With HSE06-D3(BJ)//r2SCAN+rVV10, we obtain for the reaction Si-H* + Ta(OEt)5 → Si-Ta(OEt)4* + EtOH (ligand exchange on a hydrogen-ended surface) on H/Si(100)-(2×1) with one H at each end of every dimer (simulation box cross-sectional area: 1.18 nm2) (remark: its k-points omit Γ, so the gap may be too wide) a calculated initial band gap Eg of the thin slab with its surface states of 2.12 eV, an E_HOMO (slab, vs. vacuum, before reaction) of -5.51 eV, an E_LUMO − E_vac of the slab before reaction of -3.39 eV, a calculated final-state band gap Eg of the thin slab (with surface states, without any gas-phase product) of 2.13 eV, a vacuum-aligned highest occupied eigenvalue of the slab in the final state without any gas-phase product of -4.95 eV and an energy of the slab's lowest unoccupied state relative to the vacuum level after reaction and removal of any gas-phase product of -2.82 eV.